PBEsol+DMFT predicts that VHfTaC3 (Imm2) has a largest local d moment surviving at long times in the paramagnet of 0.253 Bohr magnetons, a maximum instantaneous local moment of a d shell of 1.776 Bohr magnetons and a quasiparticle mass enhancement 1/Z of 1.199.

DFT (PBEsol) gives tetragonal BaFeRhP2 (#119) (uniaxial strain ∥ [001]: +1%) a mean atomic volume of 18 A^3/atom.